First-principles data

At the MACE-MPA-0 (machine-learned potential) level, CrCu3Te4 in P-43m shows a shear modulus (Hill average) of 14.05 GPa, a Young's modulus (Hill average) of 35.35 GPa, an elastic constant C11 of 40.26 GPa, an elastic constant C12 of 16.36 GPa, an elastic constant C44 of 15.66 GPa and a highest zone-centre vibration of the computed cell of 257.9 cm⁻¹. According to MACE-MPA-0 (machine-learned potential), rhombohedral YSbO3 in R3m has a shear modulus (Hill average) of 26.95 GPa, a Young's modulus (Hill average) of 71.81 GPa, an elastic constant C11 of 150.9 GPa, an elastic constant C12 of 85.55 GPa, an elastic constant C13 of 36.41 GPa and an elastic constant C33 of 80.53 GPa. According to PET-MAD-S 1.6 (machine-learned potential), triclinic Mg2Cd2Se3S in P1 has a shear modulus (Hill average) of 16.85 GPa, a Young's modulus (Hill average) of 45.19 GPa, a highest zone-centre vibration of the computed cell of 345.1 cm⁻¹, an energy of mixing from MgCdS2 and MgCdSe2 in the P1 structure of 1.756 meV/atom, a Poisson's ratio (Hill average) of 0.341 and a longitudinal speed of sound in a polycrystal of 4.014 km/s. At the PET-MAD-S 1.6 (machine-learned potential) level, tetragonal LiY2Ag in P4/mmm shows a shear modulus (Hill average) of 21.55 GPa, a Young's modulus (Hill average) of 55.38 GPa, an elastic constant C11 of 66.46 GPa, an elastic constant C12 of 33.62 GPa, an elastic constant C13 of 31.22 GPa and an elastic constant C33 of 62.13 GPa. At the PET-MAD-S 1.6 (machine-learned potential) level, trigonal BaCaAg2Zn2 in P-3m1 shows a shear modulus (Hill average) of 14.68 GPa, a Young's modulus (Hill average) of 39.28 GPa, an elastic constant C11 of 73.08 GPa, an elastic constant C12 of 36.00 GPa, an elastic constant C13 of 32.02 GPa and an elastic constant C33 of 39.96 GPa. According to PET-OMat-S (machine-learned potential), tetragonal ZnAgVO4 in I-4 has a shear modulus (Hill average) of 17.90 GPa, a Young's modulus (Hill average) of 47.58 GPa, an elastic constant C11 of 72.66 GPa, an elastic constant C12 of 44.15 GPa, an elastic constant C13 of 33.32 GPa and an elastic constant C33 of 56.93 GPa. According to EAM (force field), cubic Ti2WPt in Fm-3m has a shear modulus (Hill average) of 58.32 GPa, a Young's modulus (Hill average) of 159.8 GPa, an elastic constant C11 of 242.3 GPa, an elastic constant C12 of 185.6 GPa, an elastic constant C44 of 94.07 GPa and a Poisson's ratio (Hill average) of 0.370. According to PET-OMat-S (machine-learned potential), orthorhombic Nb3WMo6 in Amm2 has a shear modulus (Hill average) of 92.36 GPa, a Young's modulus (Hill average) of 244.7 GPa, a highest zone-centre vibration of the computed cell of 254.9 cm⁻¹, an energy of mixing from W2Mo3 and Nb2Mo3 in the I4/mmm structure of -12.41 meV/atom, a Poisson's ratio (Hill average) of 0.325 and a longitudinal speed of sound in a polycrystal of 5.836 km/s. At the SevenNet-0 (machine-learned potential) level, Au2PdIn in I-4m2 shows a shear modulus (Hill average) of 12.93 GPa, a Young's modulus (Hill average) of 37.53 GPa, an elastic constant C11 of 143.2 GPa, an elastic constant C12 of 119.3 GPa, an elastic constant C13 of 120.9 GPa and an elastic constant C33 of 144.8 GPa. At the MACE-MPA-0 (machine-learned potential) level, MnPd2 in Immm (remark: not the ground state) shows a shear modulus (Hill average) of 48.65 GPa, a Young's modulus (Hill average) of 130.6 GPa, a Poisson's ratio (Hill average) of 0.343, a longitudinal speed of sound in a polycrystal of 4.592 km/s, a transverse speed of sound in a polycrystal of 2.247 km/s and an elastic Debye temperature of 302.1 K. According to DFT-PBEsol, rhombohedral In6GaAs7 in R3m has a shear modulus (Hill average) of 27.39 GPa, a Young's modulus (Hill average) of 70.80 GPa, an elastic constant C11 of 98.02 GPa, an elastic constant C12 of 38.61 GPa, an elastic constant C13 of 32.72 GPa and an elastic constant C33 of 107.2 GPa. According to DFT-PBEsol, CsNaLiAs in R3m has a shear modulus (Hill average) of 6.70 GPa, a Young's modulus (Hill average) of 17.41 GPa, an elastic constant C11 of 39.04 GPa, an elastic constant C12 of 8.15 GPa, an elastic constant C13 of 5.52 GPa and an elastic constant C33 of 20.28 GPa. According to MACE-MPA-0 (machine-learned potential), Mn2Co4Al3In3 in I4/mmm has a shear modulus (Hill average) of 53.95 GPa, a Young's modulus (Hill average) of 142.2 GPa, an elastic constant C11 of 213.0 GPa, an elastic constant C12 of 63.90 GPa, an elastic constant C13 of 116.5 GPa and an elastic constant C33 of 154.9 GPa. According to Stillinger-Weber (force field), monoclinic Cd2Hg2SeS2Te in Pm has a shear modulus (Hill average) of 25.10 GPa, a Young's modulus (Hill average) of 65.31 GPa, a highest zone-centre vibration of the computed cell of 354.7 cm⁻¹, an energy of mixing from Cd2Hg2Se3Te and Cd2Hg2S3Te in the Pm structure of -4.008 meV/atom, a Poisson's ratio (Hill average) of 0.301 and a longitudinal speed of sound in a polycrystal of 3.621 km/s. At the MACE-MPA-0 (machine-learned potential) level, Lu2AsBi in R-3m shows a shear modulus (Hill average) of 36.64 GPa, a Young's modulus (Hill average) of 92.62 GPa, an elastic constant C11 of 104.2 GPa, an elastic constant C12 of 35.63 GPa, an elastic constant C13 of 50.89 GPa and an elastic constant C33 of 107.8 GPa. At the DFT-r2SCAN level, BaSeO3 in P21/m shows a shear modulus (Hill average) of 26.72 GPa, a Young's modulus (Hill average) of 68.20 GPa, a Poisson's ratio (Hill average) of 0.276, a longitudinal speed of sound in a polycrystal of 4.146 km/s and a transverse speed of sound in a polycrystal of 2.306 km/s.